First-principles data

With r2SCAN, we obtain for Mn₃Zn₂N (No. 213) a formation energy of -0.3 eV per atom.
Calculations on the GdSiPN₄(100) surface (No. 82) with r2SCAN yield a surface energy of 2.0 J/m².
With r²SCAN+rVV10, we obtain for AgZnGaTe₃ (No. 20) a shear modulus of 20 GPa and a Young's modulus of 53 GPa.
With r2SCAN, we obtain for PbTa₇O₁₉ (No. 3) a magnetic moment of 0.0 μB per atom.
Calculations on LaPt3 (Pm-3m) with r2SCAN yield a bulk modulus of 156 GPa.
With r2SCAN, we obtain for FeTiN2 (R-3m) a formation energy of -1.0 eV per atom.
Calculations on Cu2NiTiO4 (P2/c) with r²SCAN+U yield a magnetic moment of 0.0 μB per atom.
With r2SCAN, we obtain for LaHf2N3 (P63/mmc) a density of 11.09 g/cm³, an energy above competing phases of 29 meV/atom, a cohesive energy of 6.99 eV/atom and a states at Fermi level of 0.20 per eV per atom.